LiBr, (001)-oriented slab, thickness ~14 Å, Cu replacing the outermost Li atoms | PBE+D3(BJ) | conduction band minimum below the vacuum level 3.96 eV